Calculated properties

BaTaF₇ (Pa3̄), F self-interstitial (Fᵢ), at the defect's most favorable μ limit by r²SCAN with HSE06 band edges → formation energy at the VBM for charge state +1 0.49 eV, formation energy at the VBM for charge state 0 2.36 eV, formation energy at the VBM for charge state -1 4.89 eV